TiCl₄ adsorbed on the bare a-Al₂O₃ surface (a = amorphous), coverage 0.90 × 10¹⁴ cm⁻², molecular state by HSE06-D3//r2SCAN+rVV10 (remark: not checked against measurements; one small patch, and a learned potential made the glass; at best metastable, as a reacted form is lower in r2SCAN+rVV10) → ΔE_ads (negative means binding) -2.68 eV
SiH3(NMe2) adsorbed on W(110), with half a layer of O in threefold hollows (2×1), coverage 0.88 × 10¹⁴ cm⁻², molecular state by r2SCAN+rVV10 (remark: not checked against measurements; partly dissociated, with a bond stretched by over 18%; at best metastable, as a reacted form is lower in r2SCAN+rVV10) → ΔE_ads (negative means binding) -1.66 eV
CpH adsorbed on Mo(111) by optB88-vdW//rev-vdW-DF2 (remark: the same calculation in rev-vdW-DF2 missed its lab check) → binding energy to the surface (negative if bound) -2.22 eV, E_f (vs. CH₄(g), H₂(g)) 3.75 eV
ReF₆ on α-cristobalite SiO₂(101) with 4.9 single silanols per nm², coverage 0.61 × 10¹⁴ cm⁻², molecular state by rev-vdW-DF2//r2SCAN+rVV10 (remark: the same calculation in r2SCAN+rVV10 missed its lab check) → ΔE_ads (negative means binding) -0.27 eV
adsorbed I atom on Rh(111) by RPBE//rev-vdW-DF2 (remark: the same calculation in rev-vdW-DF2 missed its lab check) → binding energy to the surface (negative if bound) -2.64 eV, E_f (vs. HI(g), H₂(g)) -1.61 eV
thiophene adsorbed on fluorinated monoclinic HfO2(-111), with 18.3 F per nm², coverage 0.76 × 10¹⁴ cm⁻², molecular state by r2SCAN+rVV10 (remark: not checked against measurements; the surface is metastable, as it has a lower form; a bond of the surface opens) → ΔE_ads (negative means binding) -0.63 eV
CH3NCH2 adsorbed on Si-terminated MnP-type RhSi(011) (axes b < a < c) by RPBE//rev-vdW-DF2 (remark: the same calculation in rev-vdW-DF2 missed its lab check) → binding energy to the surface (negative if bound) -0.75 eV, formation energy E_f with respect to gaseous CH₄, NH₃ and H₂ 2.56 eV
CH₃CH₂I_ads on copper (111) by rev-vdW-DF2 (remark: this method missed its lab check) → binding energy to the surface (negative if bound) -0.67 eV, formation energy E_f with respect to gaseous CH₄, HI and H₂ 0.56 eV
adsorbed HCl on hydroxylated bixbyite-type In₂O₃(111), 3.4 bridging OH/nm², coverage 0.56 × 10¹⁴ cm⁻², molecular state by r2SCAN+rVV10 (remark: not checked against measurements; at best metastable, as a reacted form is lower in r2SCAN+rVV10) → ΔE_ads (negative means binding) -0.26 eV
CH3CH2CH2CH3 adsorbed on Pt(111) by RPBE//rev-vdW-DF2 (remark: the same calculation in rev-vdW-DF2 missed its lab check) → binding energy to the surface (negative if bound) 0.36 eV, E_f (vs. CH₄(g), H₂(g)) 2.74 eV
SiH3(NMe2) adsorbed on fluorinated β-Ga2O3(010), with 2.9 terminal F and 8.7 bridging F per nm², coverage 0.73 per nm², intact by RPBE-D3//r2SCAN+rVV10 (remark: not checked against measurements; the surface is metastable, as it has a lower form) → ΔE_ads (negative means binding) -1.22 eV
adsorbed atomic O on an unpassivated amorphous InGaZnO₄ surface, surface concentration 0.86E14 cm-2 by r2SCAN+rVV10 (remark: not checked against measurements; one small patch, and a learned potential made the glass; a bond of the surface opens) → ΔE_ads (negative means binding) -2.41 eV, adsorption energy per half O₂ molecule consumed, free O₂ as reference 0.42 eV
SiH₄ on clean β-Si₃N₄(101̄0), coverage 0.76 × 10¹⁴ cm⁻², molecular state by HSE06-D3//r2SCAN+rVV10 (remark: not checked against measurements; at best metastable, as a reacted form is lower in r2SCAN+rVV10) → ΔE_ads (negative means binding) -0.75 eV
MgCp2 adsorbed on bare Ge(100), with buckled dimers (p(2×2)), coverage 0.78 per nm², intact by rev-vdW-DF2//r2SCAN+rVV10 (remark: the same calculation in r2SCAN+rVV10 missed its lab check; partly dissociated, with a bond stretched by over 18%) → ΔE_ads (negative means binding) -1.09 eV
CO(ads) on surface-fluorinated monoclinic-phase ZrO₂(1̄11) with 18.0 F per 100 Å², coverage 0.75 × 10¹⁴ cm⁻², molecular state by r2SCAN+rVV10 (remark: not checked against measurements; the surface is metastable, as it has a lower form) → ΔE_ads (negative means binding) -0.39 eV
Al(N(CH3)2)I2 adsorbed on Al-terminated γ-TiAl(110) by r2SCAN+rVV10//rev-vdW-DF2 (remark: the same calculation in rev-vdW-DF2 missed its lab check; some starts fell apart, so it may be short-lived; the slab's lower magnetic state isn't used) → binding energy to the surface (negative if bound) -2.76 eV, E_form (ref. Al(s), CH₄(g), NH₃(g), HI(g), H₂(g)) -2.93 eV
C₂H₂ adsorbed on the Ir(111)(2×2)-O surface with O in fcc hollows at 1/4 ML, coverage 0.98 × 10¹⁴ cm⁻², molecular state by rev-vdW-DF2 (remark: not checked against measurements; a bond of the surface opens) → ΔE_ads (negative means binding) -2.92 eV
AlFI₂ on the mixed aluminum/rhodium-terminated RhAl (110) surface by optB88-vdW//rev-vdW-DF2 (remark: the same calculation in rev-vdW-DF2 missed its lab check; a bond is so stretched that an adsorbate may be little more than its pieces; some starts fell apart, so it may be short-lived) → binding energy to the surface (negative if bound) -3.00 eV, formation energy relative to Al(s), HF(g), HI(g) and H₂(g) -6.31 eV
HNMe2 adsorbed on hydroxylated rutile SnO2(110), with 4.7 terminal OH and 4.7 bridging OH per nm², coverage 0.78 × 10¹⁴ cm⁻², molecular state by RPBE-D3//r2SCAN+rVV10 (remark: not checked against measurements; depends on the slab's thickness) → ΔE_ads (negative means binding) -0.67 eV
PCl₃ on 2×1-reconstructed Si₀.₅Ge₀.₅(100) with both atoms of each dimer capped by one H, coverage 0.82 × 10¹⁴ cm⁻², molecular state by rev-vdW-DF2//r2SCAN+rVV10 (remark: not checked against measurements; one random arrangement of the alloy) → ΔE_ads (negative means binding) -0.32 eV
H2 adsorbed on Ru(0001) precovered with 2.9 tmm per nm², 1.02 nm² cell, tmm: trimethylenemethane by optB88-vdW//rev-vdW-DF2 (remark: the same calculation in rev-vdW-DF2 missed its lab check on clean surfaces; an adsorbed state may be short-lived) → binding energy to the surface (negative if bound) -0.20 eV
C₂H₆* on Si-terminated TiSi(210) (cell axes b < c < a) by rev-vdW-DF2 (remark: this method missed its lab check) → binding energy to the surface (negative if bound) -0.37 eV, E_f (vs. CH₄(g), H₂(g)) 0.35 eV
dicobalt hexacarbonyl tert-butylacetylene adsorbed on bare TiN(100), coverage 0.56 × 10¹⁴ cm⁻², molecular state by rev-vdW-DF2 (remark: the same calculation in r2SCAN+rVV10 missed its lab check; partly dissociated, with a bond stretched by over 18%) → ΔE_ads (negative means binding) -2.18 eV
HF adspecies on the Si termination of NbSi₂(101̄2) by RPBE//rev-vdW-DF2 (remark: the same calculation in rev-vdW-DF2 missed its lab check) → binding energy to the surface (negative if bound) -0.06 eV
SiH₂Br₂ adspecies on the Si termination of TaSi₂(101̄2) by rev-vdW-DF2 (remark: this method missed its lab check; some starts fell apart, so it may be short-lived) → binding energy to the surface (negative if bound) -0.98 eV, formation energy E_f with respect to gaseous HBr, SiH₄ and H₂ -2.51 eV
SiH₂Cl₂ adsorption on isolated single-layer h-BN without a substrate, coverage 0.74 × 10¹⁴ cm⁻², molecular state by r2SCAN+rVV10 (remark: not checked against measurements) → ΔE_ads (negative means binding) -0.31 eV
atomic O adsorbed on GaN(0001), with H on three in four of the top Ga atoms, surface concentration 0.95E14 cm-2 by ωB97M-V//r2SCAN+rVV10 (remark: not checked against measurements; the slab has an unscreened polarization field; at best metastable, as a reacted form is lower in r2SCAN+rVV10; a bond of the surface opens) → ΔE_ads (negative means binding) -1.95 eV, adsorption energy per half O₂ molecule consumed, free O₂ as reference 0.72 eV
HCN on the mixed nickel/silicon-terminated NiSi (111) surface by r2SCAN+rVV10//rev-vdW-DF2 (remark: the same calculation in rev-vdW-DF2 missed its lab check) → binding energy to the surface (negative if bound) -2.41 eV, formation energy E_f with respect to gaseous CH₄, NH₃ and H₂ 1.17 eV
Al(CH₃)₃* on Al/Co-terminated CoAl(110) precovered with 14.3 Al*/nm², simulation cell of 0.91 nm² in the surface plane by optB88-vdW//rev-vdW-DF2 (remark: the same calculation in rev-vdW-DF2 missed its lab check on clean surfaces; an adsorbed state may be short-lived; it may split as it lands) → binding energy to the surface (negative if bound) -1.33 eV, weakening of adsorption relative to the clean surface (positive if weaker) -0.12 eV
Ni(acac)2 adsorbed on Al/Ni-terminated NiAl(110) precovered with 12.2 Al per nm², 1.64 nm² cell, acac: acetylacetonate by r2SCAN+rVV10//rev-vdW-DF2 (remark: the same calculation in rev-vdW-DF2 missed its lab check on clean surfaces; an adsorbed state may be short-lived) → binding energy to the surface (negative if bound) -3.55 eV
pyridine adsorbed on bare Si(100), with buckled dimers (p(2×2)), coverage 0.85 × 10¹⁴ cm⁻², molecular state by RPA@PBEsol//r2SCAN+rVV10 (remark: the same calculation in CCSD(T)-corrected RPA+rSE missed its lab check) → ΔE_ads (negative means binding) -1.75 eV
CH₂NH adspecies on the Al termination of Al₃Ti(110) by optB88-vdW//rev-vdW-DF2 (remark: the same calculation in rev-vdW-DF2 missed its lab check) → binding energy to the surface (negative if bound) -1.64 eV, formation energy E_f with respect to gaseous CH₄, NH₃ and H₂ 0.71 eV